Calculated properties

According to DFT-PBEsol, rhombohedral barium scandium oxide Ba3Sc4O9 (No. 148) has a long-wavelength refractive index (mean over directions) of 2.183 and a birefringence (extraordinary less ordinary index) of 0.069.
According to DFT-PBEsol, Na2AgPO4 (I-42m) has a long-wavelength refractive index (mean over directions) of 1.720 and a birefringence (extraordinary less ordinary index) of -0.146.
At the DFT-PBEsol level, Lu3ScSe3O4 (Amm2) (on the lattice of Lu3ScS3O4) (remark: doubtful) shows a long-wavelength refractive index (mean over directions) of 3.857.
According to DFT-PBEsol, YInAl2N4 (I-4) has a long-wavelength refractive index (mean over directions) of 2.499 and a birefringence (extraordinary less ordinary index) of -0.059.